Computed values

| compound | symmetry | case | theory | remark | result |
|---|---|---|---|---|---|
| Zn3Se2Te | Pmm2 | - | PBEsol | doubtful | mean electronic relative permittivity 8.130; mean lattice thermal conductivity at 300 K 10.86 W/(m K); mean lattice thermal conductivity at 300 K with a single isotope of each element 11.22 W/(m K); long-wavelength refractive index (mean over directions) 2.851 |
| SrIn2Se4 | I422 | - | r2SCAN+D4 | - | mean electronic relative permittivity 6.119; long-wavelength refractive index (mean over directions) 2.474; birefringence (extraordinary less ordinary index) 0.355 |
| Rb2NaRhI4Br2 | C2/m | at a pressure of 2 GPa | r2SCAN | - | mean electronic relative permittivity 4.446; long-wavelength refractive index (mean over directions) 2.109 |
| MgAu2O4 | I41/a | - | r2SCAN+D3(BJ) | - | mean electronic relative permittivity 6.779; long-wavelength refractive index (mean over directions) 2.604 |
| CdMgZnS3 | Cc | - | r2SCAN | - | mean electronic relative permittivity 4.820; long-wavelength refractive index (mean over directions) 2.196 |
| Ba2Bi2O2Te3 | C2/m | - | PBEsol | doubtful | mean electronic relative permittivity 12.24; long-wavelength refractive index (mean over directions) 3.499 |
| SrAl2Te2Se2 | Pnc2 | - | r2SCAN | - | mean electronic relative permittivity 5.573; long-wavelength refractive index (mean over directions) 2.361 |
| NaRbBi2S4 | C2 | - | r2SCAN+D3(BJ)-ATM | - | mean electronic relative permittivity 5.726; long-wavelength refractive index (mean over directions) 2.393 |
| Ba3PtO4 | I4/mmm | -1% (001) biaxial strain | r2SCAN | - | mean electronic relative permittivity 5.055; long-wavelength refractive index (mean over directions) 2.248; birefringence (extraordinary less ordinary index) -0.208 |
| Na2LiInBr2Cl4 | P1 | -1.6% uniaxial strain along [100] | r2SCAN+D3(BJ)-ATM | - | mean electronic relative permittivity 2.737; long-wavelength refractive index (mean over directions) 1.654 |
| FrCsAt2 | P4/mmm | - | PBEsol | - | mean electronic relative permittivity 3.969; long-wavelength refractive index (mean over directions) 1.992; birefringence (extraordinary less ordinary index) 0.000 |
| MgZnGeO4 | Imma | - | r2SCAN+D3(BJ)-ATM | - | mean electronic relative permittivity 3.632; long-wavelength refractive index (mean over directions) 1.906 |
| CuCNSe | P63mc | - | LDA | - | mean electronic relative permittivity 4.969; long-wavelength refractive index (mean over directions) 2.229; birefringence (extraordinary less ordinary index) 0.393 |
| Au2ZnSiSe2S2 | C2 | lattice parameters set to Ag2ZnSiSe2S2 values | r2SCAN | doubtful: this method may have relaxed the cell to another structure than the given one | mean electronic relative permittivity 7.741 |
| K2ThCu2S4 | C2/m | biaxially strained by +1.5% in the (100) plane, cell otherwise fixed | PBEsol | doubtful | mean electronic relative permittivity 5.956; long-wavelength refractive index (mean over directions) 2.441 |
| Sc4Se3STe2 | C2 | +2% biaxial strain in the (010) plane | r2SCAN+D3(BJ) | doubtful | mean electronic relative permittivity 9.174; long-wavelength refractive index (mean over directions) 3.029 |